Calculations on A15 Nb$_3$Sb (under biaxial strain of -2% in the (111) plane) with optB88-vdW yield a density of states N(E) averaged over approximately E$_F$ ± 0.2 eV of 0.591 states/eV per atom.
With WC, we obtain for TiNbMoSi6 (P2) a density of states N(E) averaged over approximately E$_F$ ± 0.2 eV of 0.337 states/eV per atom.